First-principles data

## monoclinic ZrO2 (P2_1/c), N-La pair (NO–LaZr), charge +1, spin 1/2, on the O site with 3 Zr at a mean 2.09 Å, about C1 symmetry, nucleus: Zr with 6 O at 2.06 to 2.29 Å and 1 N at 2.31 Å, 2.31 Å from the atom with the most spin
PBEsol on HSE06 geometries results
remark: the isotropic part lacks core polarization
axial ⁹¹Zr hyperfine coupling b (A∥ = a + 2b): 0.48 MHz

## ZrHfO4 (Pc), Ti-La pair (TiHf–LaZr), polar orthorhombic phase, Hf and Zr in alternate (001) planes, charge 0, spin 1/2, about C1 symmetry, nucleus: Zr with 7 O at 2.03 to 2.29 Å, 2.17 Å from the atom with the most spin
PBEsol on HSE06 geometries results
remark: a lower, rearranged state exists; the isotropic part lacks core polarization
axial ⁹¹Zr hyperfine coupling b (A∥ = a + 2b): -0.48 MHz

## ZrSiO4 (I4_1/amd), F atom occupying an O lattice site (FO), charge 0, spin 1/2, about Cs symmetry, nucleus: Zr with 7 O at 2.06 to 2.28 Å and 1 F at 2.28 Å, 3.91 Å from the atom with the most spin
PBEsol on HSE06 geometries results
remark: hardly checked against measurements for such a metal; this charge is never the stable one; the orbital term is left out, and may be large; the isotropic part lacks core polarization
axial ⁹¹Zr hyperfine coupling b (A∥ = a + 2b): 2.21 MHz